Simulation summary

Q: What does HSE06+D3 give for Tl₆Se₂S (P-3, #147)?
A: The calculated band gap is 0.88 eV.

Q: What does r²SCAN give for barium copper nitride (Ba₄CuN₃) (C2/m, #12)?
A: The calculated band gap is 0.20 eV.